First-principles data

RuAsTe [P21/c] | optB88-vdW | calculated Eg (direct): 0.605 eV
Cu2AlGa3O8 [R-3m] | DFT-PBEsol | calculated band gap: 0.00 eV
Zn3Zr2TiN6 [P31m] | PET-OMat-S+D3(BJ) (machine-learned potential) | enthalpy of formation: -1.01 eV per atom
CdSnO3 [P21/m], -0.75% uniaxial strain along [010] | r2SCAN+D3(BJ) | wavenumber of the lowest-lying optical phonon at the Brillouin zone centre (negative if imaginary): 55.21 cm-1 | mean electronic dielectric constant ε∞: 3.972 | static refractive index n(0) averaged over directions: 1.993
Nb2Ru2CN [Imm2] | PET-OMAD-S (machine-learned potential) | compression modulus: 228 GPa
TiSiO4 [Pnc2] | SCAN | calculated band gap: 2.70 eV
CuAu3Sb8 [C2/m] | DFT-r2SCAN | average volume per atom: 25.6 Å³ per atom
Sc4HfTiIr6 [C2/m] | DFT-r2SCAN | D(E) averaged from about 0.4 eV below to about 0.4 eV above EF: 0.442 states/eV per atom
Fe5Ru [C2/m] | DFT-PBEsol | average volume per atom: 11.5 Å³ per atom
Al5P4Sb [I-4], (001)-plane biaxial strain: -1.5% | DFT-HSE06 | calculated band gap: 1.93 eV
B2NP [P-4m2], ε_[001] = -2%, uniaxial | DFT-PBEsol | average volume per atom: 8.5 Å³ per atom
Be2CdZn2S5 [R3m] | M06-SX | calculated band gap: 3.41 eV
NaCaAt3 [P63/mmc], at p = 3 GPa | r2SCAN+D4 (remark: without LO-TO splitting) | highest phonon wavenumber at q = 0 (without LO–TO splitting): 278 cm-1
KN3 [R-3m], +4.5% shear strain between [1-100] and [11-20] | DD-RSH-CAM | calculated Eg (direct): 8.313 eV
YAlF6 [Fm-3m], (001)-plane biaxial strain: +1.5% | DFT (LDA) | strain energy: 5.883 meV per atom | mean in-plane stress (negative in compression): 4.002 GPa
In3AsS3 [Cm], ε_[001] = +4.5%, uniaxial | DFT-PBEsol (remark: doubtful: the gap is so narrow that the bands may be crossed or inverted) | calculated Eg (direct): 0.144 eV
InGa3N2As2 [R3m] | PET-OMat-S (machine-learned potential) | compression modulus: 75 GPa
BaLaPd2As2 [P-3m1] | DFT-r2SCAN (remark: doubtful) | ωp ∥ c: 0.541 eV | ρλ along the c-axis: 1058 10⁻¹⁶ Ω m²
Sc2CuAl3 [Cm] | DFT-PBEsol | electron-phonon resistivity at 300 K: 33.8 μΩ·cm
In3Ga2Sb3Te3 [Pmm2] | LAK (remark: doubtful: it includes the strain energy of another functional's geometry) | energy relative to the composition-weighted average of Ga5Sb3Te3 and In5Sb3Te3 in their Pmm2 forms: 4.302 meV per atom
La2Zn3InAl4 [Amm2] | DFT-r2SCAN | average volume per atom: 20.8 Å³ per atom
Ru4RhAl5 [P4/m] | r2SCAN+SOC | enthalpy of formation: -0.82 eV per atom
SiC [Imm2], +0.75% biaxial strain in the (010) plane | DFT-PBEsol | strain energy: 1.643 meV per atom | mean in-plane stress (negative in compression): 3.451 GPa
BeHgZn3S3Te2 [Cm] | MACE-MPA-0+D3(BJ) (machine-learned potential) | enthalpy of formation: -0.51 eV per atom